Computed values

Ag<sub>2</sub>ZnTiO<sub>4</sub> (C2/m, No. 12) was studied in HSE06, where its calculated band gap equals 2.4 eV. Within an optimally tuned hybrid with spin-orbit coupling, Cu3PS4 (I-42m) is found to have a calculated band gap of 1.6 eV. ThAu<sub>2</sub>Ga<sub>2</sub> (I4/mmm, No. 139) was studied in GGA-PBE, where its calculated band gap equals 0.0 eV. Within HSE06, Cs<sub>2</sub>In<sub>3</sub>Br<sub>9</sub> (P-3m1, No. 164) is found to have a calculated band gap of 1.9 eV. Within r²SCAN, K<sub>7</sub>CuSc<sub>8</sub>Cl<sub>16</sub>F<sub>16</sub> (Fmm2, No. 42) is found to have a calculated band gap of 2.0 eV. ZnCrO4 (Cmcm) was studied in HSE06, where its calculated band gap equals 3.3 eV. CaGaSiH (P3m1, No. 156) was studied in r2SCAN+rVV10, where its calculated band gap equals 0.4 eV. Within rev-vdW-DF2, PdSnF8 (C2/m) is found to have a calculated band gap of 0.6 eV.